First-principles data

DFT-PBEsol predicts that CoZn (Pmmn) (remark: doubtful) has a B0 of 152 GPa.
DFT-PBEsol gives LaPd5 (No. 216) a B0 of 145 GPa.